Calculated properties

We ran DFT-PBEsol on a Ti dopant on a Zn site (site 4 of 4) in 8H-zinc sulphide (substituted fraction x = 1/24) and found that its total spin moment per cell is 1.93 μ_B and its max. atomic spin moment ms is 1.306 μ_B.